Simulation summary

formula & space group & system & theory & formation energy [eV per atom] & measured \\
\hline
FeNi$_{9}$ & P4/m & - & DFT-r2SCAN & -0.04 & - \\
Pt$_{3}$Ti$_{2}$Zr$_{3}$ & P6$_{3}$/mcm & - & DFT-r2SCAN & -0.97 & - \\
AsNa$_{2}$S$_{3}$SbSe & P1 & - & r2SCAN+rVV10 & -0.74 & - \\
Ga$_{2}$Li & Cmmm & - & DFT-r2SCAN & -0.20 & - \\
KMo$_{3}$S$_{3}$ & P6$_{3}$/m & - & DFT-r2SCAN & -0.95 & - \\
Al$_{3}$Li$_{3}$Mg$_{4}$ & P6$_{3}$/mmc & - & DFT-r2SCAN & -0.05 & - \\
CaMn4O5 & P-1 & - & r2SCAN+U & -2.22 & - \\
ScPt2Si & Cmcm & - & DFT-PBEsol & -1.19 & - \\
delta′-Al$_{3}$Li & Pm$\bar{3}$m & - & DFT-r2SCAN & -0.09 & - \\
IrO$_{9}$Ta$_{3}$ & P6$_{3}$22 & - & DFT-r2SCAN & -2.44 & - \\
MoN$_{6}$V$_{5}$ & P$\bar{6}$2m & - & DFT-r2SCAN & -1.23 & - \\
Ba2Pd & R-3m & - & DFT-r2SCAN & -0.45 & - \\
GeK$_{6}$NaO$_{7}$PS & P2$_{1}$ & - & DFT-HSE06 & -1.84 & - \\
MgHf2ZrN4 & P4/mmm & - & DFT-r2SCAN & -1.82 & - \\
SnS & Pnma & - & HSE06+D3 & -0.53 & formation enthalpy -23 kcal/mol \\
Lu$_{5}$N$_{6}$Y & C2/m & - & DFT-r2SCAN & -2.04 & - \\
CuO$_{4}$PdPt$_{2}$ & P2/m & - & r2SCAN+U & -0.66 & - \\
LiV2O5 & Cmc21 & - & r2SCAN+U & -2.41 & - \\
CuO$_{4}$Pd$_{3}$ & P2/m & - & r2SCAN+U & -0.58 & - \\
Ag$_{3}$InO$_{6}$ & R$\bar{3}$m & - & DFT-r2SCAN & -0.39 & - \\
FeInRuTa & F$\bar{4}$3m & spin-unpolarized & r2SCAN+rVV10 & -0.13 & - \\
Sn3Se4 & R-3m & - & optB86b-vdW & -0.41 & - \\
Al$_{5}$Cu$_{5}$Zn$_{2}$ & R$\bar{3}$m & - & DFT-r2SCAN & -0.17 & - \\
MgAlSiAs3 & C2221 & - & DFT-r2SCAN & -0.47 & - \\